First-principles data

Cu1 La2 Li1 O2 S2 (space group #115), +1.6% biaxial strain in the (100) plane, other dimensions held | r2SCAN | E_strain: 4.943 meV/atom | mean in-plane stress σ∥ (positive = tensile): 2.789 GPa
Mg3Zn4O7 (space group R3m), +2% biaxial strain in the (0001) plane | PBEsol | wavenumber of the lowest-lying optical phonon at the Brillouin zone centre (negative if imaginary): 48.19 cm-1
Ag1 As1 In2 Se2 (space group #119), on the lattice of AgIn2PSe2 | r2SCAN | average nearest-neighbor distance ⟨dNN⟩: 2.605 Å | mean bond length between the As site and its 4 nearest neighbours: 2.601 Å
Cs1 H6 Ir1 Pb1 (space group #156) | LDA (remark: without LO-TO splitting) | highest-frequency Γ mode without LO–TO splitting: 2046 cm-1